Simulation summary

Within PBEsol, Sc3GeSe2 in Immm (-1.5% uniaxial strain along [100]) is found to have a volume of 20 Å3/atom.